Zr<sub>4</sub>CoSe<sub>8</sub> (space group No. 12) was studied in PET-OMat-S (machine-learned potential), where its enthalpy of formation equals -1.2 eV/atom.
In the lab, HgO (montroydite, Pnma) shows a formation enthalpy of -21.71 kcal/mol (red form). Within RPA@r2SCAN, rock-salt HgO (started as I4/mmm) (remark: doubtful: it includes the strain energy of another functional's geometry) is found to have an enthalpy of formation of -0.3 eV/atom.